Computed values

With DFT (PBEsol), we obtain for ordered Hf₀.₂₅Zr₀.₇₅C [P4/mmm, tetragonal] (-0.5% biaxial strain in the (001) plane) a strain perpendicular to the (001) plane of 0.213 %.